With GW (G0W0 from PBE), we obtain for cubic strontium titanate (biaxially strained by +1.5% in the (001) plane, cell otherwise fixed) a calculated smallest direct gap of 3.448 eV. Experiment gives unstrained SrTiO3 (Pm-3m) a smallest direct gap of 3.74 eV (photoelectrolysis quantum efficiency).

With PBEsol, we obtain for In2Si2O7 (C2/m) (+1% biaxial strain in the (001) plane) a calculated smallest direct gap of 2.764 eV.